Calculated properties

| Formula | Space group | Case | Functional | Result |
|---|---|---|---|---|
| tetragonal Y2CoAl | P4/mmm, #123 | point defect Ge_Al, site fraction 1/8 | r2SCAN | lattice constant a 3.479 Å; lattice constant c 7.170 Å; mean distance from the doped site to its 14 nearest neighbours 3.311 Å; change in volume per atom -0.422 % |
| fluorite-type PtSn2 | - | vanadium-for-Sn substitution, site fraction 1/16 | r2SCAN | lattice constant a 6.444 Å; mean distance from the doped site to its 4 nearest neighbours 2.750 Å; change in volume per atom -1.838 % |